Computed values

We ran r2SCAN on an O atom (bonded to 1 In, 2 Ga and 1 Zn; 3.22 Å from the defect) at an O vacancy (charge 0; the missing O was bonded to 3 In and 1 Ga; nearest metals Ga at 1.7 Å, In at 2.2 Å, In at 2.5 Å, In at 2.6 Å and Zn at 3.1 Å) in amorphous In-Ga-Zn oxide (In:Ga:Zn = 1:3:2) (remark: not checked against measurements; a learned potential made the glass; with the core hole its sign may differ) and found that its initial-state O 1s binding-energy shift (relative to its element's mean in the defect-free film) is 0.37 eV and its initial-state O 1s binding-energy shift (relative to the same atom without the defect) is 0.30 eV.
When the Si-terminated NbSi₂(101̄2) surface with one Si atom at 1.9 Å depth replaced by Ni is calculated with rev-vdW-DF2, the height of Ni above the clean surface's top atoms is -2.03 Å, the displacement of Ni from the lattice site is 0.15 Å, the distance from Ni to the nearest Si is 2.36 Å, the distance from Ni to the nearest Nb is 2.63 Å, the Bader charge of Ni is -0.54 e and the largest displacement of a host atom is 0.30 Å.
When a Li-for-Al substitution in cubic aluminum arsenide (N_defect = 1e20 cm^-3, charge state -2, free-carrier scattering omitted) is calculated with r²SCAN + T-matrix and Boltzmann transport (remark: this method missed its lab check on dopants that give free carriers; the defect's scattering is probably a little low; the change in the bonds probably reaches beyond the atoms calculated), the lattice thermal conductivity at 300 K (with only the defect's force-constant change) is 37.6 W/(m K).
When H interstitial near the nitrided SiO₂/4H-SiC interface on the polar (0001) and (000-1) faces (nitrided SiO₂/4H-SiC(0001̄) interface 2 (C face), 1.2 Å into the a-SiO₂, bound to 1 N in the +1 charge state and 1 C in the -1 state) is calculated with HSE06 (remark: one site in one model; the H stays a proton, with its electrons on the stack's own atoms), the net spin moment (charge state 0) is 1 μB, the length of the H atom's shortest bond, to O (charge state 0) is 0.965 Å, the intrinsic atomic orbital (IAO) charge of the H atom (charge state 0) is 0.40 e and the largest Hirshfeld spin of one atom, on C (charge state 0) is 0.59 μB.
We ran r²SCAN+rVV10//rev-vdW-DF2 on CH₃N(CH₂)CH₂ on Al-terminated RuAl(100) (remark: the same calculation in rev-vdW-DF2 missed its lab check) and found that its formation energy (against CH4(g), NH3(g) and H2(g)) is 2.63 eV.
When the aqueous conversion of [Fe(NH2OH)(H2O)5]³⁺ (octahedral, sextet, ligand bound by 1 O on N, protonated at amine N) to [Fe(NH2OH)(H2O)6]³⁺ (capped octahedral, sextet, ligand bound by 1 O on N, protonated at amine N) (balanced by liquid water; ligand, in any protonation state: hydroxylamine) is calculated with PBE0-D3(BJ)/SMD//B3LYP-D4 with no outer waters (remark: not checked against measurements), the standard Gibbs energy change at 25 °C is 47.9 kJ/mol.
We ran rev-vdW-DF2 on the reaction MoCp2* → Mo(cyclo[CCHCHCHCH])(Cp)* + H* on Si-terminated tetragonal MoSi2(112) (remark: this method missed its lab check; the barrier may be too low, as DFT didn't follow the whole path) and found that its activation barrier from the adsorbed reactant is 1.37 eV.
We ran detailed balance with unit sticking on r²SCAN+rVV10//rev-vdW-DF2 on SiI₂/Cu(111) (remark: the same calculation in rev-vdW-DF2 missed its lab check on binding energies; some starts fell apart, so it may be short-lived) and found that its log10 of the desorption rate constant in s⁻¹ (200 °C) is -12.1, its log10 of the desorption rate constant in s⁻¹ (300 °C) is -7.1 and its log10 of the desorption rate constant in s⁻¹ (400 °C) is -3.6.
When the aqueous conversion of [Hf(C3H2O4)(OH)2(H2O)4] (dodecahedral, singlet, ligand bound by 2 carboxyl O) to [Hf(C3H2O4)(OH)2(H2O)2] (octahedral, singlet, ligand bound by 2 carboxyl O) (balanced by liquid water; ligand, in any protonation state: malonate) is calculated with ωB97M-V/SMD//B3LYP-D4 with 12 explicit outer waters and a learned potential's vibrations (remark: not checked against measurements; unsure by about 10 kJ/mol), the standard Gibbs energy change at 25 °C is 11.0 kJ/mol.
When the reaction cyclo[CH2CH2CH2CH2CH]* → cyclo[CH2CH2CH2CHCH]* + H* on Ru(10-15) is calculated with r²SCAN+rVV10//rev-vdW-DF2 (remark: the same calculation in rev-vdW-DF2 missed its lab check), the activation barrier from the adsorbed reactant is 0.07 eV.
When a neutral Na atom interacting with a neutral Ta atom in vacuum (lowest-energy state found, ratio of the interatomic potential to the unscreened nuclear repulsion) is calculated with scalar-relativistic r²SCAN (remark: not checked against measurements), the screening function (0.25 Å apart) is 0.166, the screening function (0.3 Å apart) is 0.127, the screening function (0.35 Å apart) is 0.0983, the screening function (0.4 Å apart) is 0.0776, the screening function (0.45 Å apart) is 0.0623 and the screening function (0.5 Å apart) is 0.0503.
We ran PBEsol on HSE06 geometries on a Ga-for-Sn substitution in rutile tin dioxide in P4₂/mnm (charge +1, spin 1, about C2v symmetry, nucleus: Sn with 6 O at 2.06 to 2.07 Å, 4.68 Å from the atom with the most spin, mean of 2 alike) (remark: not a gapped ground state in this method; the isotropic part lacks core polarization) and found that its isotropic ¹¹⁹Sn hyperfine coupling a is 15.5 MHz and its axial ¹¹⁹Sn hyperfine coupling b (A∥ = a + 2b) is 0.20 MHz.
We ran LAK ΔSCF on r²SCAN geometries on a hydroxyl's O at an O vacancy holding two H (charge +2) in amorphous indium gallium zinc oxide with an atomic ratio of In:Ga:Zn = 10:1:1 (remark: a learned potential made the glass) and found that its scatter (1σ) of the core-level O 1s binding-energy shift (over 4 sites) is 0.31 eV.
When layered hexagonal (held flat) ZnO with Na on 16.7% of the cation sites and Al on 16.7% of the cation sites (stress-free, one quasi-random Zn32Na8Al8O48 cell) is calculated with r2SCAN (remark: not checked against measurements), the energy relative to the wurtzite phase is 76.9 meV per formula unit.
We ran scalar-relativistic PBE0 on a free pair of neutral selenium atoms (lowest state identified, atoms colliding head-on, vs. initial relative kinetic energy) (remark: not checked against measurements) and found that its distance of closest approach (at 1000 eV) is 0.608 Å and its distance of closest approach (at 3000 eV) is 0.423 Å.
When a neutral P atom on C's site in (0001) face of 4H-SiC terminated by hydrogen (calculated in a cell of 0.98 square nanometers) is calculated with r²SCAN+rVV10 (remark: a state is metallic, and so sensitive to the k-mesh), the mean length of the P atom's bonds to the host (in the second atomic layer) is 2.19 Å, the mean length of the P atom's bonds to the host (in the fourth atomic layer) is 2.15 Å and the mean length of the P atom's bonds to the host (in the sixth atomic layer) is 2.15 Å.
When a free-standing (101) film of 6 cation layers cut from tetragonal (P42/nmc) HfO2 (indexed on a 3.6 × 3.6 × 5.2 Å cell, bare, doped with 2 N for O and 1 O vacancy per 45 Å² cell, dopants in the middle layers) is calculated with r²SCAN+rVV10 (remark: not checked against measurements; the doped film is only metastable), the solution energy (taking up NH3 and giving off H2O) is 2.997 eV per N and the magnitude of the change on doping in the vacuum-level step is 0.34 eV.
We ran LAK ΔSCF on r²SCAN geometries on an O atom (neighbours Ga at 1.89 Å (which has 4 O), Zn at 2.00 Å (3 O), In at 2.10 Å (6 O); 3.55 Å from the defect) at an O vacancy holding one H (charge -1; as H on metal; the missing O was bonded to 2 In and 2 Zn; nearest metals Zn at 1.8 Å, In at 2.1 Å, Zn at 2.1 Å, In at 2.4 Å and Ga at 3.3 Å) in amorphous InGaZnO4 (cooled at 270 K/ps) (remark: not checked against measurements; a learned potential made the glass; it may ionize in a larger cell; metals trap two of the electrons, and in HSE06 such forms are almost never as stable as charge +1; without the cell's charged background, about 0.2 eV higher per unit of positive charge) and found that its core-level O 1s binding-energy shift (relative to its element's mean in the defect-free film) is -1.15 eV.
We ran HSE06 on an O atom (bonded to 2 Si at 1.63 Å with an angle of 151°; 3.5 Å from the defect's centre; 0.1 Å into the amorphous SiO2 from the interface) at a Si dangling bond (backed by three Si, a centre of the Pb family) (charge +1; 1.5 Å into the Si from the interface) in a stack of structural model 2 of SiO₂ on (110)-oriented Si (remark: one small model of the interface) and found that its intrinsic-atomic-orbital (IAO) charge of O (ground state) is -0.90 e.
When the reaction Mo(MeCp)(CO)2(NO) → C8H6MoNO3* + H* (by C-H scission; Mo(MeCp)(CO)2(NO) = dicarbonyl(methylcyclopentadienyl)(nitrosyl)molybdenum) on bare Pt(111) surface (surface cell area 1.07 nm², p = 10 Pa) is calculated with transition-state theory on r²SCAN+rVV10 (remark: this method missed its lab check on sticking probabilities; assumes that the H is carried off; its electronic state is in doubt; with estimated vibrations), the log10 of the net rate per site in s⁻¹, ignoring competing reactions (150 °C) is 3.8, the log10 of the net rate per site in s⁻¹, ignoring competing reactions (250 °C) is 4.1, the log10 of the net rate per site in s⁻¹, ignoring competing reactions (350 °C) is 4.1 and the log10 of the net rate per site in s⁻¹, ignoring competing reactions (450 °C) is 4.1.
We ran r²SCAN+rVV10 on the ligand transfer F* + SiBr4 → Br* + SiFBr3, which hands Br to the added Al atom (originally bonded to 5 F) on α-AlF3(01-12) with one added AlF3 unit (1.92 nm² cell) (remark: not checked against measurements) and found that its adsorption energy before reaction (negative if bound) is -0.72 eV, its reaction energy (from the separated reactants to the adsorbed products, before desorption) is -0.45 eV and its reaction energy (from the separated reactants to the separated products, in the surface's lowest form found) is -0.19 eV.
We ran r²SCAN+rVV10 on a surface Al atom (bonded to 3 O, and to O of the adsorbate; 0.2 Å above the adsorbate-free surface's top heavy atom) beside reacted SiMe3(OH) (split into C2H7OSi (on Al and O) and CH3 (on Al)) on clean α-Al₂O₃(0001) (adsorbed at an areal density of 0.73/nm²) (remark: other products may be lower) and found that its shortest bond length Al-O is 1.70 Å, its longest bond length Al-O is 1.72 Å and its bond length Al-O (to the adsorbate) is 1.87 Å.
When silicon (Si) in Fd3̄m (tensile axis ∥ [100], all other σ_ij = 0) is calculated with PBEsol (remark: not checked against measurements), the engineering tensile strain at the peak stress is 25 %.
We ran DD-RSH-CAM on Na on Zr's site in HfZrO4 in Cmmm and found that its distance from the Na atom to its nearest neighbour, O (charge -3) is 2.25 Å and its displacement of the Na atom from the lattice site (charge -3) is 0.01 Å.
When dissociative electron attachment to gas-phase MgFCl yielding F⁻ and MgCl is calculated with r²SCAN-D4//ωB97X-D3(BJ) (remark: not checked against measurements), the thermochemical threshold energy at 0 K is 2.57 eV.
When tetragonal (P4mm) PbTiO₃(001) sandwiched between RuO₂-terminated SrRuO₃(001) electrodes under short-circuit conditions (9 cation planes thick, ending in PbO, cubic perovskite SrRuO3 strained to fit the film, abrupt single-domain model, planes counted from the interface that the polarization points away from) is calculated with r²SCAN+rVV10 (remark: not checked against measurements), the mean cation Bader charge in cation plane 1 is 1.45 e, the mean cation Bader charge in cation plane 2 is 2.32 e, the mean cation Bader charge in cation plane 3 is 1.44 e, the mean cation Bader charge in cation plane 4 is 2.33 e, the mean cation Bader charge in cation plane 5 is 1.44 e and the mean cation Bader charge in cation plane 6 is 2.33 e.
We ran ωB97M-V/SMD//B3LYP-D4 on TS2 for cleavage of the Si–N bond of the SiCN model cluster Si(CH₃)₂(NH₂)-NHSiH₃ by H₃PO₄ in water (3 further explicit waters, etchant at 1 mol/L, associative path; at this point: H transfer) and found that its Si-N Wiberg bond order (bond to the leaving group) is 0.66, its intrinsic atomic orbital charge on the central Si is 1.57 e and its intrinsic atomic orbital charge on the leaving N is -1.06 e.
When O on C's site in 3C-SiC in F-43m (charge +1, 1 unpaired electron, no free-carrier scattering, 1e20 defects/cm³) is calculated with PBEsol (partly with r²SCAN force constants) + T-matrix and Boltzmann transport (remark: the same calculation in r2SCAN missed its lab check on dopants that give free carriers; leaves out scattering by the defect's spin or reorientation), the lattice thermal conductivity at 300 K (with only the defect's mass change) is 477 W/(m K).
We ran B2GP-PLYP-D3(BJ)//ωB97X-D3(BJ) on the gas-phase dissociative ionization e⁻ + SnClI → SnI + Cl⁺ + 2 e⁻ (remark: not checked against measurements) and found that its thermochemical threshold energy at 0 K is 16.69 eV.
We ran harmonic transition-state theory on RPBE//rev-vdW-DF2 on the surface reaction Ta(CH₃)₃Cl₂* + Si* → Ta(CH₃)₃Cl* + SiCl* on the Si-terminated TaSi₂(101̄2) surface (remark: a lower path, on which other bonds change too, may exist) and found that its log10 of the forward rate constant in s⁻¹ (200 °C, per site at unit coverages) is -1.6, its log10 of the forward rate constant in s⁻¹ (300 °C, per site at unit coverages) is 1.0, its log10 of the forward rate constant in s⁻¹ (400 °C, per site at unit coverages) is 2.8 and its log10 of the backward rate constant in s⁻¹ (300 °C, per site at unit coverages) is -7.2.
We ran r²SCAN+rVV10 on one NO molecule in a-SiOCN containing 11 at.% H (Si₄₀O₄₀N₁₈C₁₀H₁₄ cell) (guest stationary in the most stable position of one cell, its centre 3.13 Å from the nearest atom of the empty glass, nearest guest–host pair N–H at 2.80 Å) (remark: the glass is a bond-switching model; the search can miss sites where the gas takes an electron or reacts) and found that its Bader charge of the molecule is -0.01 e, its share of the free molecule's spin that stays on it is 0.97, its bond length in the molecule is 1.164 Å, its largest displacement of an atom of the glass is 0.02 Å and its strain energy of the glass is 0.00 eV.
When Sn-doped polar orthorhombic (Pca2_1) ZrO₂ with Sn on 3.12% of the cation sites and uncompensated vacancies on 1.56% of the O sites (fully relaxed Zr₃₁SnO₆₃ supercell, one special quasi-random structure) is calculated with r²SCAN+rVV10, the effective coordination number of Sn is 5.4, the mean bond length of Sn is 2.285 Å, the effective coordination number of Zr is 6.7, the mean bond length of Zr is 2.143 Å, the effective coordination number of O is 3.4 and the mean bond length of O is 2.144 Å.